Within LDA force theorem, mean field, tetragonal ZnReF6 [P4/m] (transition: Néel) is found to have a Néel temperature in the mean-field approximation (force theorem) of 585 K.